Simulation summary

formula & case & theory & remark & mean static relative permittivity & out-of-plane static dielectric constant & ε_s along a & ε_b(0) & static k value in the c direction \\
\hline
rutile TiO2 with 2 Ti replaced by Al and 1 oxygen vacancy in a supercell of 8 formula units & lowest arrangement found, (101) film clamped to the lattice of IrO2, space group P1, the ideal rutile cell's axes, single domain at 0 K and fixed strain & GGA-PBEsol & the same calculation in r2SCAN+rVV10 missed its lab check; undoped rutile TiO2 comes out much too soft & 46.5 & 68.5 & 30.8 & 29.0 & 79.5 \\